Calculated properties

Within GGA-PBEsol, stannite-type copper cobalt tin sulphide (remark: not the ground state) is found to have a net magnetic moment μ of 0.32 μB per atom.
tetragonal NiVZrHf (No. 99) was studied in GGA-PBEsol, where its net magnetic moment μ equals 0.05 μB per atom.
Within GGA-PBEsol, Cu3Au-type Ni$_3$Mn is found to have a net magnetic moment μ of 1.13 μB per atom. In experiments on it, the saturation moment per atom is 1.1 μB (Cu3Au(L1_2) type, ordered, extrapolated to 0 K, highest reported value).
trigonal PtIrCaO$_6$ (No. 149) was studied in HSE, where its net magnetic moment μ equals 0.33 μB per atom.
Within r²SCAN, Fe3CoMn2 (P4/mmm) (at 10 GPa) (remark: doubtful) is found to have a net magnetic moment μ of 0.68 μB per atom.
Within PBEsol+SOC, HfAl2Mn3 (P4/mmm) (+5.4% shear strain between [100] and [001]) is found to have a net magnetic moment μ of 1.20 μB per atom.
tetragonal IrDySi$_3$ (No. 107) was studied in GGA-PBEsol, where its net magnetic moment μ equals 0.92 μB per atom.
MnIrCu2 (I4/mmm) was studied in GGA-PBEsol, where its net magnetic moment μ equals 0.93 μB per atom.
Within GGA-PBEsol, tetragonal Pd$_5$CuTi$_2$ (No. 139) ((001) in-plane biaxial strain of -2.4%) (remark: doubtful: two programs disagree under PBEsol) is found to have a net magnetic moment μ of 0.12 μB per atom.
Within PBEsol+SOC, monoclinic VMn$_2$O$_4$ (No. 12) (remark: not the ground state) is found to have a net magnetic moment μ of 1.57 μB per atom.
Within TASK, MnPd2PtO6 (Cmmm) (+1.5% biaxial strain in the (001) plane) is found to have a net magnetic moment μ of 0.46 μB per atom.
trigonal Co$_2$CaO$_6$ (No. 162) (with the lattice vectors of CaIr$_2$O$_6$) was studied in LDA, where its net magnetic moment μ equals 0.45 μB per atom.
tetragonal Mn$_2$La$_2$O$_3$Te$_2$ (No. 139) ((100) in-plane biaxial strain of -1.6%) was studied in TPSS, where its net magnetic moment μ equals 0.00 μB per atom.
Within MS1, rhombohedral FeCoO$_3$ (No. 161) is found to have a net magnetic moment μ of 0.00 μB per atom.
Within HSEsol, triclinic ordered OsAl$_{0.5}$In$_{0.5}$O$_4$ (No. 2) is found to have a net magnetic moment μ of 0.17 μB per atom.
tetragonal Al$_2$PdIr$_2$FeTi$_2$ (No. 115) ((001) in-plane biaxial strain of -2%) was studied in MN15-L, where its net magnetic moment μ equals 0.14 μB per atom.
Within r²SCAN, orthorhombic ordered GdMnSi$_{2.5}$Ge$_{0.5}$ (No. 38) is found to have a net magnetic moment μ of 1.60 μB per atom.
Within HSE, Heusler GaMnFe$_2$ (remark: not the ground state) is found to have a net magnetic moment μ of 2.57 μB per atom.
tetragonal PdCu$_2$Ti (No. 123) was studied in r²SCAN, where its net magnetic moment μ equals 0.41 μB per atom.
trigonal ZrV$_2$S$_5$Te (No. 156) was studied in HSE06+D3(BJ), where its net magnetic moment μ equals 0.22 μB per atom.
Within GGA-PBEsol, MnCo2Al3 (P4/mmm) is found to have a net magnetic moment μ of 0.30 μB per atom.
Within HISS, BiFeB2O6 (R-3) (remark: not the ground state) is found to have a net magnetic moment μ of 0.50 μB per atom.
Within r²SCAN+rVV10, tetragonal ZnMnS$_2$ (No. 115) (with the lattice vectors of MnZnSe$_2$) is found to have a net magnetic moment μ of 0.00 μB per atom.
tetragonal Hg$_2$V (No. 139) was studied in WC, where its net magnetic moment μ equals 0.00 μB per atom.